Q: What does r²SCAN+U give for orthorhombic Mo$_{2}$AlMnCoLi$_{3}$O$_{8}$ in C222, No. 21?
A: The highest magnetic moment on any atom is 4.16 μB, the μ$_{0M}$ is 0.00 T and the E(lowest non-FM order) − E(FM) is -135 meV per magnetic atom.

Q: What does r²SCAN+rVV10 give for MoMn3As3 in Cmcm?
A: The highest magnetic moment on any atom is 3.69 μB, the μ$_{0M}$ is 0.00 T, the absolute value of the spin polarization at E$_{F}$ is 0.00 % and the E(lowest non-FM order) − E(FM) is -35 meV per magnetic atom.

Task: estimate the r2SCAN result for monoclinic FeMnBiSr$_{3}$Sb$_{2}$O$_{12}$ in Cc, No. 9.
Answer: highest magnetic moment on any atom 3.94 μB, μ$_{0M}$ 0.00 T and E(lowest non-FM order) − E(FM) -166 meV per magnetic atom

Task: estimate the r2SCAN result for cubic Zn$_{3}$Co$_{3}$Ge$_{4}$ in Im$\bar{3}$m, No. 229 (remark: the magnetic order is undecided).
Answer: highest magnetic moment on any atom 0.60 μB, μ$_{0M}$ 0.00 T, absolute value of the spin polarization at E$_{F}$ 3 % and E(lowest non-FM order) − E(FM) -3.1 meV per magnetic atom